Simulation summary

- C6HBr2N3O6 in C2, at 1.5 GPa: r2SCAN+D3(BJ) (remark: without LO-TO splitting) highest zone-center phonon 3234 cm-1